Simulation summary

Task: estimate the r2SCAN+rVV10 result for Na8SnSb4 in Fd-3m (at 300 K).
Answer: phonon frequency below which 50% of the heat is carried 20 1/cm and phonon frequency below which 90% of the heat is carried 73 1/cm

Q: What does r2SCAN+rVV10 give for InBr3 in C2/m (at 300 K)?
A: The phonon frequency below which 50% of the heat is carried is 30 1/cm and the phonon frequency below which 90% of the heat is carried is 78 1/cm.

Task: estimate the r2SCAN result for LiO2Tb in Pnma (T = 300 K).
Answer: phonon frequency below which 50% of the heat is carried 53 1/cm and phonon frequency below which 90% of the heat is carried 156 1/cm

Task: estimate the r2SCAN result for La2Cu2O5 in C2/m (at 300 K).
Answer: phonon frequency below which 50% of the heat is carried 60 1/cm and phonon frequency below which 90% of the heat is carried 207 1/cm

Task: estimate the r2SCAN+U result for AgCrO4Pd in Imma (T = 600 K).
Answer: phonon frequency below which 50% of the heat is carried 100 1/cm and phonon frequency below which 90% of the heat is carried 309 1/cm

Task: estimate the r2SCAN result for GaNd3NiS7 in P63 (T = 600 K).
Answer: phonon frequency below which 50% of the heat is carried 36 1/cm and phonon frequency below which 90% of the heat is carried 88 1/cm

Task: estimate the r2SCAN result for LaF3 in P-3c1 (at 300 K).
Answer: phonon frequency below which 50% of the heat is carried 56 1/cm and phonon frequency below which 90% of the heat is carried 175 1/cm

Q: What does r2SCAN give for AgZnMn4Se8 in F-43m (at 300 K)?
A: The phonon frequency below which 50% of the heat is carried is 30 1/cm and the phonon frequency below which 90% of the heat is carried is 93 1/cm.

Task: estimate the r2SCAN+rVV10 result for LiCaBi in Pnma (at 300 K).
Answer: phonon frequency below which 50% of the heat is carried 38 1/cm and phonon frequency below which 90% of the heat is carried 71 1/cm

Q: What does r2SCAN give for ClFOPb2 in Cmme (T = 300 K)?
A: The phonon frequency below which 50% of the heat is carried is 38 1/cm and the phonon frequency below which 90% of the heat is carried is 254 1/cm.

Task: estimate the r2SCAN result for CaO6RuSn in P-31c (T = 600 K).
Answer: phonon frequency below which 50% of the heat is carried 57 1/cm and phonon frequency below which 90% of the heat is carried 164 1/cm

Q: What does r2SCAN give for Li2EuSiO4 in P3121 (at 600 K)?
A: The phonon frequency below which 50% of the heat is carried is 54 1/cm and the phonon frequency below which 90% of the heat is carried is 218 1/cm.

Task: estimate the r2SCAN+U result for Ni5O8 in R-3m (T = 600 K).
Answer: phonon frequency below which 50% of the heat is carried 105 1/cm and phonon frequency below which 90% of the heat is carried 324 1/cm

Task: estimate the r2SCAN+U result for CoO4Sc2 in Fd-3m (T = 300 K).
Answer: phonon frequency below which 50% of the heat is carried 73 1/cm and phonon frequency below which 90% of the heat is carried 199 1/cm

Q: What does r2SCAN+U give for Ba2CoMoO6 in Fm-3m (at 600 K)?
A: The phonon frequency below which 50% of the heat is carried is 73 1/cm and the phonon frequency below which 90% of the heat is carried is 287 1/cm.

Task: estimate the r2SCAN+U result for A-type cerous oxide (T = 300 K).
Answer: phonon frequency below which 50% of the heat is carried 69 1/cm and phonon frequency below which 90% of the heat is carried 281 1/cm

Q: What does r2SCAN give for Ho2O2S in P-3m1 (at 300 K)?
A: The phonon frequency below which 50% of the heat is carried is 71 1/cm and the phonon frequency below which 90% of the heat is carried is 148 1/cm.

Task: estimate the r2SCAN+U result for Mg2MnO4Zn in I-42m (T = 600 K).
Answer: phonon frequency below which 50% of the heat is carried 92 1/cm and phonon frequency below which 90% of the heat is carried 236 1/cm

Task: estimate the r2SCAN result for Ag2BInSe4 in I-4 (T = 300 K).
Answer: phonon frequency below which 50% of the heat is carried 34 1/cm and phonon frequency below which 90% of the heat is carried 114 1/cm

Task: estimate the r2SCAN+U result for barium cobalt arsenate (BaCo2(AsO4)2) in R-3 (T = 300 K).
Answer: phonon frequency below which 50% of the heat is carried 53 1/cm and phonon frequency below which 90% of the heat is carried 198 1/cm

Task: estimate the r2SCAN+rVV10 result for SiS2-type beryllium dichloride (T = 600 K).
Answer: phonon frequency below which 50% of the heat is carried 107 1/cm and phonon frequency below which 90% of the heat is carried 270 1/cm

Q: What does r2SCAN+U give for B2CoO6Sn in R-3 (T = 300 K)?
A: The phonon frequency below which 50% of the heat is carried is 93 1/cm and the phonon frequency below which 90% of the heat is carried is 208 1/cm.

Q: What does r2SCAN give for calcium thioaluminate (CaAl2S4) in Fddd (T = 300 K)?
A: The phonon frequency below which 50% of the heat is carried is 53 1/cm and the phonon frequency below which 90% of the heat is carried is 202 1/cm.

Q: What does r2SCAN give for Mn2CoGa in Imm2 (at 300 K)?
A: The phonon frequency below which 50% of the heat is carried is 117 1/cm and the phonon frequency below which 90% of the heat is carried is 204 1/cm.